First-principles data

## Sr2MgIr3Sb4 (space group C222), Ru substituting for Ir (4-fold site), 1 in 9
r²SCAN+rVV10 results
DOS near EF (about ±0.4 eV): 0.506 states/eV per atom

## Hf6ZrCN6 (space group R3m, rhombohedral), neutral vacant N site (Va_N) (site 6 of 6), 42-atom cell
r2SCAN results
average outward displacement of the defect's nearest neighbors: 0.028 Å
maximum atomic displacement in the host lattice: 0.044 Å

## CaMnIn4Se8 (space group R3m, rhombohedral), S-on-Se substitution (S_Se) (next to 4 In), 1 in 16
MACE-MPA-0 (machine-learned potential) results
ΔE_sub: 0.03 eV

## Ag2Cr2TiSe6 (space group P-31m)
PBEsol results
elastic-constant Debye temperature TD: 214.9 K

## Cd3Zn3S2Se4 (space group Pm, monoclinic)
MN12-SX results
theoretical widest band gap in the vicinity of the Fermi level: 1.668 eV
theoretical E_LUMO − E_HOMO: 1.668 eV

## V6AlGe (space group Pm-3), Pb substituting for Ge, 1 in 4
r²SCAN+rVV10 results
ΔE_sub: 2.14 eV

## K2ScSbTe4 (space group P2/m, monoclinic)
BLYP results
theoretical energy gap: 1.23 eV

## ScBiS3 (space group P21/m)
PET-OMat-S (machine-learned potential) results
modulus of rigidity (Hill average): 15.74 GPa
VRH Young's modulus: 40.48 GPa
νH: 0.286
aggregate compressional wave velocity VP: 3.428 km s⁻¹
transverse sound velocity vt of the polycrystalline aggregate: 1.876 km s⁻¹
elastic-constant Debye temperature TD: 210.2 K

## Ti3Pd5 (space group P4/mmm, tetragonal), Zr-on-Ti substitution (Zr_Ti) (next to 9 Pd and 5 Ti), 1 in 12
optB88-vdW results
DOS near EF (about ±0.4 eV): 0.756 states/eV per atom

## half-Heusler NbIrGe (space group F-43m), neutral Ge-on-Nb antisite, 24-atom cell
mBJ results
remark: doubtful: the moment doesn't fit the electron count, so bands are partly filled on this k-mesh
net spin magnetization integrated over the cell: 0.882 μ_B
largest atomic spin magnetic moment: 0.058 μ_B

## PdZrWSe6 (space group Cm, monoclinic)
rev-vdW-DF2 results
DOS near EF (about ±0.2 eV): 0.243 states/eV per atom

## CaPtAl4 (space group Cmcm, orthorhombic), (110)-oriented surface, 12.1 Å film
r2SCAN results
DOS near EF (about ±0.2 eV): 0.335 states/eV per atom

## SnGe11 (space group Pmm2, orthorhombic), neutral vacant Ge site (Va_Ge) (site 2 of 7), 24-atom cell
GFN1-xTB (tight binding) results
DOS near EF (about ±0.4 eV): 0.337 states/eV per atom

## Ag4Al3 (space group Immm, orthorhombic), (100)-oriented surface, 7.6 Å film
HSE03 results
theoretical energy gap: 0.00 eV

## rhombohedral KNbO3 (space group R3m, rhombohedral), Se-on-O substitution (Se_O), 1 in 21
r²SCAN+D3(BJ)-ATM results
theoretical widest band gap in the vicinity of the Fermi level: 1.863 eV
theoretical E_LUMO − E_HOMO: 1.863 eV

## CoGaSn (space group F-43m, cubic)
rev-vdW-DF2 results
DOS near EF (about ±0.4 eV): 0.717 states/eV per atom